We ran PBEsol on HSE06 geometries on a Si self-interstitial (Si(i)) in β-carborundum (3C, q = +2, S = 1, ~C_3v) (remark: the ground state is unsure; the cell is far too small for this state) and found that its integrated spin density summed over all C sites is 0.52 electrons and its integrated spin density summed over all Si sites is 1.49 electrons.

When a Li substitutional (Li(C)) in diamond (carbon) (net charge -1, S = 1 spin state, roughly Cs-symmetric) is calculated with PBEsol on HSE06 geometries, the integrated spin density summed over all C sites is 1.80 electrons and the integrated spin density summed over all Li sites is 0.20 electrons.

We ran PBEsol on HSE06 geometries on a C–H defect pair (C(O)–H(i)) in c-indium sesquioxide (0 charge state, S = 1/2, symmetry close to C1) (remark: this charge is never the stable one) and found that its integrated spin density summed over all C sites is 0.57 electrons, its integrated spin density summed over all H sites is 0.06 electrons, its integrated spin density summed over all In sites is 0.06 electrons and its integrated spin density summed over all O sites is 0.31 electrons.